DFT results

Formula, Space group, Case, Functional, Remark, Result
amorphous oxide of Ga and Zn in the atomic ratio 1:1, -, "O atom (neighbours Ga at 1.81 Å (which has 4 O), Zn at 1.86 Å (3 O), Zn at 1.96 Å (4 O); 2.75 Å from the defect) at an O vacancy holding one H (charge +1; as H on metal; the missing O was bonded to 2 Ga and 2 Zn; nearest metals Ga at 1.8 Å, Zn at 2.0 Å, Ga at 2.5 Å, Zn at 2.7 Å and Zn at 2.9 Å)", r²SCAN, "not checked against measurements; a learned potential made the glass; without the cell's charged background, about 0.2 eV higher per unit of positive charge; with the core hole its sign may differ", initial-state O 1s core-level shift (CLS) from the mean O binding energy in the defect-free film 0.10 eV; initial-state O 1s core-level binding energy shift relative to the same atom in the defect-free structure 0.24 eV
pristine Mo(110), -, "trichloro(propyl)silane adsorbed, 1.12 nm² cell", transition-state theory on r2SCAN+rVV10, -, Arrhenius activation energy of molecular desorption at 250 °C 0.94 eV; base-10 logarithm of the Arrhenius A factor for non-dissociative desorption in s⁻¹ at 250 °C 17.6; decadic logarithm of the molecular desorption rate constant in s⁻¹ at 150 °C 6.3; decadic logarithm of the molecular desorption rate constant in s⁻¹ at 250 °C 8.5; decadic logarithm of the molecular desorption rate constant in s⁻¹ at 350 °C 9.9; decadic logarithm of the molecular desorption rate constant in s⁻¹ at 450 °C 10.9
the aqueous cleavage of the Ge-O bond of Ge(OH)3-OSi(OH)3 (a cluster model of SiGe's oxide) by water, -, "3 further explicit waters, in pure water, associative path", B3LYP-D4/C-PCM, this method missed its lab check, Gibbs free energy increase at 25 °C between the two points that define the ωB97M-V barrier 37.5 kJ/mol
F replacing one Si atom in the outermost atomic layer of the Si-terminated (112) surface of tetragonal WSi2, -, F relaxes off the site, RPBE on rescaled rev-vdW-DF2 geometries, the same calculation in rev-vdW-DF2 missed its lab check on pure metals, "F_Si defect formation energy with chemical potentials fixed by gas-phase HF minus ½ H2 for F and the elemental solid for Si -0.05 eV; impurity segregation energy, E(this site) − E(same site type 4.4 Å deep) -3.80 eV"
CH3CH(CH3)OH/Ir(111) adsorption system, -, -, detailed balance with unit sticking on optB88-vdW//rev-vdW-DF2, the same calculation in rev-vdW-DF2 missed its lab check on binding energies, log10(k_des/s⁻¹) at 200 °C 7.6; log10(k_des/s⁻¹) at 300 °C 9.1; log10(k_des/s⁻¹) at 400 °C 10.2
Cl + Y system (two neutral atoms in free space), -, lowest electronic state found, scalar-relativistic r2SCAN, -, highest occupied orbital eigenvalue ε_H at 1.8 Å -3.68 eV; highest occupied orbital eigenvalue ε_H at 2 Å -3.86 eV; highest occupied orbital eigenvalue ε_H at 2.2 Å -4.06 eV
a-InGaZnO4 obtained at a quenching rate of 270 K ps⁻¹, -, "Ga atom (with a share of the trapped electrons; neighbours O at 1.87, 1.93 and 2.06 Å; nearest metal In at 2.85 Å; 1.55 Å from the defect) at an O vacancy (charge 0; the missing O was bonded to 2 In, 1 Ga and 1 Zn; nearest metals Ga at 1.5 Å, Zn at 2.2 Å, In at 2.3 Å, In at 2.8 Å and Ga at 3.3 Å)", LAK ΔSCF on r2SCAN geometries, not checked against measurements; a learned potential made the glass, Ga 2p core-level shift (CLS) from the mean Ga binding energy in the pristine film -0.65 eV
reaction Al(N(CH3)2)2(MeCp)* → Al(N(CH3)2)2* + (MeCp)* on Al/Sc-terminated Al3Sc(111), -, -, rev-vdW-DF2, this method missed its lab check, barrier height from the adsorbed reactant to the transition state 0.34 eV; transition-state energy relative to the gas-phase reactant -1.85 eV
reaction Ru(CH3NC(CH2)NCH3)(Me-amd)* → Ru(Me-amd)* + CH3NC(CH2)NCH3* on Ru(10-11), -, "Me-amd: N,N'-dimethylacetamidinate", harmonic transition-state theory on RPBE//rev-vdW-DF2, no saddle was found on the path, "log₁₀ of the forward rate constant k_f (s⁻¹) at 200 °C -4.8; log₁₀ of the forward rate constant k_f (s⁻¹) at 300 °C -1.4; log₁₀ of the forward rate constant k_f (s⁻¹) at 400 °C 1.1; log10(k_rev/s⁻¹) at 300 °C, per site at unit coverages -0.4"
a-HfO2 with an OH site density of 6.7 sites/nm², -, "tetrakis(dimethylamido)hafnium adsorbed on a full inhibitor layer of acetylacetone (enol) (bound by Hacac + OH* → C5H7O2* + H2O; 3.3 per nm²), 1.19 nm² cell", HSE06-D3(BJ)//r2SCAN+rVV10, not checked against measurements; one patch of a glass that a learned potential made, ΔE_ads for the molecularly adsorbed state (negative = stable) -0.81 eV
α-quartz silica, -, "C(Si)–As(Si) complex, charge 0, spin 1/2, about C1 symmetry, nucleus: As with 4 O at 1.73 to 1.90 Å, part of the defect and with the most spin", r2SCAN on HSE06 geometries, this charge is never the stable one, arsenic-75 quadrupolar coupling constant C_Q -89.5 MHz; spin density integrated over the atom's Voronoi cell 0.366 electrons
[Co(C2H3N3)(H2O)5]2+ cation in aqueous media, -, "octahedral, quartet, ligand bound by 1 ring N, protonated at ring N; ligand, in any protonation state: 1,2,4-triazole", ωB97M-V/SMD//B3LYP-D4 with 12 explicit outer waters, -, intrinsic atomic orbital charge summed over the explicit outer waters 0.51 e
AlAs (aluminum arsenide), F-43m, "extrinsic SF on (111), repeated every 52 Å", HSE06 on r2SCAN geometries, a shift away from the gap comes only from the repetition, computed bandgap narrowing -0.008 eV; valence band maximum relative to that of the perfect crystal 0.022 eV; conduction band offset relative to the perfect crystal (positive upward) 0.030 eV
reaction HCHO* → CH2* + O* on Si-terminated ZrSi2(021) (axes c < a < b), -, -, harmonic transition-state theory on optB88-vdW//rev-vdW-DF2, the same calculation in rev-vdW-DF2 missed its lab check on barriers, "log₁₀ of the forward rate constant k_f (s⁻¹) at 200 °C 6.7; log₁₀ of the forward rate constant k_f (s⁻¹) at 300 °C 7.8; log₁₀ of the forward rate constant k_f (s⁻¹) at 400 °C 8.6; log10(k_rev/s⁻¹) at 300 °C, per site at unit coverages -6.0; log₁₀ of the surface reaction probability per collision from the gas phase at 300 °C 0.0"
V_O near the a-Al2O3/a-InGaZn4O7 interface, -, "0.1 Å into the amorphous Al2O3 from interface 1, at a site bonded to 2 Al + 2 Zn, Fermi level at the VBM of amorphous InGaZn4O7, against O2 molecules", HISS, one site in one model; a nearby site is lower; a lower state of another sort isn't counted; not converged with the cell's size; a lower structure may be missing; not checked against measurements, E_f (q = +2) -1.22 eV
4H-silicon carbide, -, "point defect Au(Si), on the hexagonal site of Si, net spin 2 μB at charge -1 and 1 μB at charge -2", DD-r2SCAN, such values missed their lab check, "lattice relaxation energy in charge state -1, starting from the relaxed structure of charge state -2 0.27 eV; Huang–Rhys S of the final charge state -1 after a vertical transition at the geometry of charge state -2 6.4; ħΩ (charge -1, -1/-2 configuration coordinate) 33 meV; lattice relaxation energy in charge state -2, starting from the relaxed structure of charge state -1 0.27 eV; Huang–Rhys S of the final charge state -2 after a vertical transition at the geometry of charge state -1 6.2; ħΩ (charge -2, -1/-2 configuration coordinate) 34 meV"